compound, case, method, result
gaseous SbMe2(SMe), name: (methanethiolato)dimethylantimony, ωB97M-V//ωB97X-D3(BJ), Sb 5p weight in the excess-electron MO of the relaxed anion 62 %; S 3p weight in the excess-electron MO of the relaxed anion 25 %; added-electron orbital character not attributable to occupied free-atom shells (geometry-optimized anion) 6 %; RMS orbital radius of the additional electron in the relaxed negative ion 2.5 Å
gaseous SbS, name: antimony monosulfide, ωB97M-V//ωB97X-D3(BJ), Sb 5p weight in the excess-electron MO of the relaxed anion 67 %; S 3p weight in the excess-electron MO of the relaxed anion 31 %; RMS orbital radius of the additional electron in the relaxed negative ion 2.1 Å
gaseous Sb(vinyl)Cl2, name: dichloro(vinyl)antimony, ωB97M-V//ωB97X-D3(BJ), Sb 5p weight in the excess-electron MO of the relaxed anion 77 %; Cl 3p weight in the excess-electron MO of the relaxed anion 12 %; C 2p weight in the excess-electron MO of the relaxed anion 10 %; RMS orbital radius of the additional electron in the relaxed negative ion 2.0 Å
gaseous SbBr2(NH2), name: amidodibromoantimony, ωB97M-V//ωB97X-D3(BJ), Sb 5p weight in the excess-electron MO of the relaxed anion 75 %; Br 4p weight in the excess-electron MO of the relaxed anion 11 %; N 2p weight in the excess-electron MO of the relaxed anion 10 %; RMS orbital radius of the additional electron in the relaxed negative ion 2.0 Å
gaseous Sb(iPr)Cl2, name: dichloro(isopropyl)antimony, ωB97M-V//ωB97X-D3(BJ), Sb 5p weight in the excess-electron MO of the relaxed anion 83 %; Cl 3p weight in the excess-electron MO of the relaxed anion 14 %; RMS orbital radius of the additional electron in the relaxed negative ion 1.9 Å